Calculated properties

the gas-phase EI fragmentation GaHI + e⁻ → [GaI]⁺ + H + 2e⁻ was studied in PBE0-D3(BJ)//ωB97X-D3(BJ) (remark: not checked against measurements), where its thermochemical threshold energy at 0 K equals 10.08 eV.